Computed values

Co2HfCSi (space group Cmcm) by r2SCAN => DOS within ~0.4 eV of EF 0.692 states/eV per atom
BaPdPb3 (space group Fmm2) by r²SCAN+SOC => DOS within ~0.4 eV of EF 0.362 states/eV per atom
Cd3ZnS3Se (space group Cm), Ga atom occupying a Zn lattice site, sublattice concentration 1/4 by BEEF-vdW (remark: doubtful: it includes the strain energy of another functional's geometry) => substitutional energy 0.95 eV
Ag5Al2 (space group R-3m) by PBEsol => DOS within ~0.2 eV of EF 0.278 states/eV per atom, arithmetic mean of the Voigt and Reuss shear moduli 35.44 GPa, Hill-averaged Young's modulus 96.20 GPa, single-crystal elastic constant C11 162.3 GPa, single-crystal elastic constant C12 93.92 GPa, single-crystal elastic constant C13 75.83 GPa
Y2Cu4GaAl3 (space group C222), Ge atom occupying an Al lattice site (4-fold site), sublattice concentration 1/9 by r2SCAN => substitutional energy 0.05 eV
3R-tungsten(IV) sulfide, two-dimensional crystal, 2-layer slab by HSE06+D3(BJ) (remark: doubtful) => E_vac − E_CBM 3.82 eV
RhPd4Zn5 (space group P4/mmm) by PET-OMAD-S (machine-learned potential) => E_f -0.56 eV atom⁻¹
AuAg2Sn (space group P4/mmm), neutral Ag-on-Au antisite defect, 32 atoms per supercell, pure elements as reference by vdW-DF-cx (remark: doubtful: it includes the strain energy of another functional's geometry) => E_form 0.18 eV
BaInVF6 (space group P3m1), neutral He interstitial, 27 atoms per supercell, pure elements as reference by r²SCAN+D3(BJ) => E_form 0.75 eV
Ag2GeSiTe4 (space group Fmm2) by HSE06 => calculated largest energy gap near the Fermi level 0.531 eV, calculated highest occupied to lowest unoccupied eigenvalue gap 0.531 eV
beta1-Cu3Al (space group Fm-3m), Bi substituting for Al, 25% Bi by r²SCAN+SOC (remark: doubtful) => DOS within ~0.4 eV of EF 0.296 states/eV per atom
LaIrGa3 (space group Fmm2) by PBEsol => DOS within ~0.4 eV of EF 0.561 states/eV per atom
ThRuSi3 (space group I4mm), neutral Ru-on-Th antisite defect, supercell of 25 atoms by r2SCAN => average nearest-neighbor outward relaxation at the defect site -0.010 Å, maximum change in position of a host atom 0.225 Å
Sr8RhAu2 (space group C2/m) by PET-MAD-S 1.6 (machine-learned potential) => E_f -0.38 eV atom⁻¹
CrMnRuAs (space group F-43m) by PET-OMat-S (machine-learned potential) => arithmetic mean of the Voigt and Reuss shear moduli 70.08 GPa, Hill-averaged Young's modulus 177.8 GPa, single-crystal elastic constant C11 208.3 GPa, single-crystal elastic constant C12 88.07 GPa, single-crystal elastic constant C44 77.65 GPa, VRH Poisson's ratio 0.269
Zr5TiN6 (space group P-3m1) by mBEEF => DOS within ~0.4 eV of EF 0.343 states/eV per atom
Ti6RuCo3Cu2 (space group P4mm) by PBEsol => DOS within ~0.4 eV of EF 1.075 states/eV per atom, electron spin polarization in an energy window around EF 0.80 %, largest single-site spin moment (m_max) 0.402 μB
PtAg (space group P-3m1) by HSE06 => DOS within ~0.2 eV of EF 0.393 states/eV per atom, average Fermi velocity 9.031 10⁵ m/s
SbSeCl (space group R-3m), sheet, 1 layer by r²SCAN+D4 (remark: doubtful) => IP 6.85 eV
CoB2SnO6 (space group R-3), P substituting for O, 1 in 18 by r2SCAN => net spin magnetization integrated over the cell 8 μB, largest single-site spin moment (m_max) 2.686 μB
wurtzite-stannite copper zinc tin sulphide by PBE0 (remark: doubtful) => calculated largest energy gap near the Fermi level 1.904 eV
PdAu3In3Sn3 (space group P3m1), neutral Sn-on-Au antisite (next to 1 Au, 1 In and 6 Sn), 30-atom cell by r2SCAN (remark: doubtful) => DOS within ~0.4 eV of EF 0.359 states/eV per atom
MgCdSTe (space group Pmm2), neutral S-on-Te antisite defect, 32 atoms per supercell, pure elements as reference by r2SCAN => E_form -0.86 eV
Ba2ThAg2Se5 (space group C2/m) by PET-OMat-S (machine-learned potential) => E_f -1.42 eV atom⁻¹
(0 0 1)-oriented Ti2NbSi6 surface (space group C222), slab thickness = 6.6 Å by MACE-MPA-0 (machine-learned potential) => surface energy per unit area 1.78 J/m2
(1 0 0)-oriented Ba2O surface (space group P4/nmm), slab thickness = 12.6 Å by r²SCAN+SOC => workfunction 2.06 eV
Ti7MoC4 (space group R3m), neutral interstitial Ti, supercell of 24 atoms by LDA => DOS within ~0.4 eV of EF 0.634 states/eV per atom
(11-20)-oriented RuAgCu2 surface (space group P3m1), slab thickness = 4.0 Å by HSE06 => net magnetization 0.37 μB per atom
(10-10)-oriented Y2SnC surface (space group P6_3/mmc), slab thickness = 9.3 Å by WC (remark: doubtful: it includes the strain energy of another functional's geometry) => surface energy per unit area 1.52 J/m2
AgC2S2O6F6 (space group P-1) by LDA => DOS within ~0.4 eV of EF 0.142 states/eV per atom
CdZn5S5Se (space group R3), neutral Se-on-Zn antisite (site 2 of 3), 24-atom cell by PBEsol => calculated largest energy gap near the Fermi level 1.140 eV, calculated highest occupied to lowest unoccupied eigenvalue gap 1.140 eV
BaSr3Zn2 (space group P4mm) by HISS => calculated Eg 0.00 eV